Formula & Symmetry & Theory & Result \\
\hline
La₂Ni₃Si₂ & #12 & r²SCAN & ε_2 at 0.5 eV excluding the intraband (Drude) term 58; ε_2 at 0.75 eV excluding the intraband (Drude) term 44; ε_2 at 1 eV excluding the intraband (Drude) term 32; ε_2 at 1.25 eV excluding the intraband (Drude) term 25; ε_2 at 1.5 eV excluding the intraband (Drude) term 22; ε_2 at 2 eV excluding the intraband (Drude) term 19 \\
Ca3La2Pd4 & P21/c & r²SCAN & 5d-projected electron count per La site in the occupied bands 2.2; mean energy of the filled lanthanum 5d states measured from the Fermi level -2.09 eV; 4f-projected electron count per La site in the occupied bands 0.2; mean energy of the filled lanthanum 4f states measured from the Fermi level -2.18 eV; 4d-projected electron count per Pd site in the occupied bands 9.5; mean energy of the filled palladium 4d states measured from the Fermi level -3.17 eV \\
Zr₃Ag₂Zn₄ & #164 & r²SCAN & 4d-projected electron count per Zr site in the occupied bands 3.6; mean energy of the filled zirconium 4d states measured from the Fermi level -2.03 eV; 4d-projected electron count per Ag site in the occupied bands 9.8; mean energy of the filled silver 4d states measured from the Fermi level -5.49 eV; 3d-projected electron count per Zn site in the occupied bands 9.9; mean energy of the filled zinc 3d states measured from the Fermi level -7.73 eV \\
SrPd₂Bi₂ & #11 & r2SCAN+rVV10 & compression modulus 75 GPa \\
MgHg₂Te₃ & #36 & r2SCAN+rVV10 & elastic stiffness constant C44 10.8 GPa; elastic stiffness constant C55 10.4 GPa; elastic stiffness constant C66 11.4 GPa \\
C17H12ClNO5 & P-1 & r2SCAN+rVV10 shifted to the HSE06 gap & refractive index in the long-wavelength limit 1.79; optical permittivity ε_opt 3.21; refractive index at 589 nm 1.85; long-wavelength birefringence 0.316; Δn(589 nm) 0.381; Abbe number V_d 16 \\
Rb2LiLuBr6 & Fm-3m & r2SCAN+rVV10 & compression modulus 23 GPa \\
C₁₃H₁₀O₄ & #2 & r²SCAN & r2SCAN band gap without spin-orbit coupling 2.22 eV \\